Calculated properties

When the reaction SiH4(g) + H* → SiH3* + H2(g) (exchange with a surface group; the molecule's Si atom gives one of its own H atoms to the leaving group, and takes the surface's) at a surface Ge atom on hydrogen-passivated germanium (110) surface (1.36 nm² cell) is calculated with ωB97M-V//r2SCAN+rVV10 with a CCSD(T) cluster correction (remark: not checked against measurements; a lower path may exist), the activation barrier from the adsorbed state is 2.54 eV, the energy of the transition state above the separated reactants is 2.38 eV, the reverse activation barrier measured from the adsorbed final state is 2.65 eV and the energetic span of the reaction path, desorption included (largest rise from any state to a later one) is 2.54 eV.
We ran rev-vdW-DF2//r2SCAN+rVV10 on the etch step (*N)2(*NH)SiH + HF(g) + H2O(g) → (*N)2SiHF···*NH2 + H2O(g) (HF adding across the Si-N back bond (to *NH), with H2O as the proton's relay) on β-Si3N4(0001) (NH2: 6.0 nm⁻², NH: 6.0 nm⁻²) (1.50 nm² cell) (remark: r2SCAN+rVV10 missed its lab check on barriers) and found that its energy barrier from the adsorbed reactants to the transition state is 0.77 eV, its ΔETS vs. isolated reactants is -0.30 eV, its E(TS) − E(adsorbed products) is 0.34 eV and its overall reaction barrier, taken as the greatest climb from any state to a later one on the energy profile including desorption is 1.04 eV.
We ran rev-vdW-DF2 on the reaction CH2CHC(O)CHCCHC* → CHCHC(O)CHCCHC* + H* on Ru(0001) and found that its carbon-hydrogen distance in the activated complex (bond being broken) is 1.60 Å, its ν_imag of the transition state (magnitude, slab frozen) is 826 cm^-1, its net QTAIM charge on the adsorbate in the transition state is -1.63 e and its ZPE correction to Ea,fwd is -0.14 eV.
We ran r²SCAN on an O atom (bonded to 2 In and 2 Zn; 3.93 Å from the defect) at an O vacancy holding two H (charge +2; as one H on metal and a hydroxyl; the missing O was bonded to 1 In, 1 Ga and 2 Zn; nearest metals Ga at 1.9 Å, Zn at 2.0 Å, Zn at 2.2 Å, In at 3.1 Å and Ga at 3.5 Å) in amorphous oxide with a metal composition of In:Ga:Zn = 1:3:6 (remark: not checked against measurements; a learned potential made the glass; without the cell's charged background, about 0.2 eV higher per unit of positive charge; with the core hole its sign may differ) and found that its initial-state O 1s core-level binding energy shift relative to the O average in the defect-free film is 0.13 eV and its initial-state O 1s core-level shift (CLS) from the same atom's binding energy in the pristine structure is 0.19 eV.
When the gas-phase reaction SiH2Me2 → SiHMe2 + H is calculated with a collision-limit estimate on CCSD(T)//PBE0-D3(BJ) (remark: not checked against measurements), the log10 of the upper limit to the high-pressure-limit rate constant (s⁻¹) at 200 °C is -26.0, the log10 of the upper limit to the high-pressure-limit rate constant (s⁻¹) at 300 °C is -18.5 and the log10 of the upper limit to the high-pressure-limit rate constant (s⁻¹) at 400 °C is -13.2.
We ran transition-state theory on optB88-vdW//r2SCAN+rVV10 on the reaction [C2H5O]* + HfI4 → I* + [C2H5O]HfI3 at a full inhibitor layer of ethanol (bound by EtOH + OH* → C2H5O* + H2O; 5.9 per nm²), less one molecule per cell, on amorphous HfO2 with 6.7 OH/nm² (1.19 nm² cell, gas at 10 Pa) (remark: not checked against measurements; in the adsorbed product the ligand only bridges to the surface; one patch of a glass that a learned potential made; with estimated vibrations) and found that its Arrhenius activation energy for desorption of the gaseous product at 250 °C is 1.01 eV and its 250 °C desorption rate constant of the gaseous product, as log10(k/s⁻¹) is 10.4.
When the band of the O-H stretch of weakly hydrogen-bonded OH bonded to Sn (6 modes per cell) on hydroxylated rutile SnO2(110), with 4.7 terminal OH and 4.7 bridging OH per nm² (1.3 nm² cell) is calculated with GGA-PBEsol (remark: not checked against measurements), the IIR per cell (E ⊥ surface) is 60 km/mol.
We ran HSE06 on r2SCAN geometries on an O atom (bonded to 2 In and 2 Ga at 1.98 to 2.40 Å) in amorphous In-Ga-Zn oxide (In:Ga:Zn = 4:2:3) (defect-free, quenched sample 3) (remark: such values missed their lab check; a learned potential made the glass) and found that its C_Q(¹⁷O) is -2.69 MHz.
When an interstitial hydrogen impurity just beneath the (111) face of rhodium (the most weakly bound atom of an adsorbed layer of 10.6 H atoms/nm² (6 per cell), with the others left on the surface, most stable site up to 2.15 Å deep) is calculated with rev-vdW-DF2, the H vibrational frequency (lowest of three modes, frozen lattice) is 672 cm^-1, the H local vibrational mode (LVM) frequency, middle of three, host frozen is 765 cm^-1 and the frozen-host frequency of the hardest of the three vibrational modes of the hydrogen atom is 801 cm^-1.
When WCl5 on Si(100)(2×1) with a single OH and a single H on each dimer, the OH groups aligned on one side of the row (coverage 0.85 per nm², intact) is calculated with r2SCAN+rVV10, the net Bader charge of the adsorbate is -0.16 e, the VL shift upon adsorption is 0.78 eV and the magnitude of the net Hirshfeld spin moment on the adsorbate is 0.98 μB.
We ran GGA-PBEsol on an isolated Zn adatom on clean m-ZrO2(-111) (remark: the same calculation in r2SCAN+rVV10 missed its lab check on barriers) and found that its ΔE_hop, easy direction is 0.212 eV and its Ed (hopping, second easiest direction) is 0.246 eV.
We ran scalar-relativistic ωB97M-V on an isolated system of one neutral potassium atom and one neutral lead atom (lowest electronic state found, classical scattering by the repulsive part of the potential, by centre-of-mass energy) (remark: not checked against measurements) and found that its diffusion cross section at 100 eV is 5.04 Å², its diffusion cross section at 300 eV is 3.01 Å², its diffusion cross section at 1000 eV is 1.60 Å² and its diffusion cross section at 3000 eV is 0.823 Å².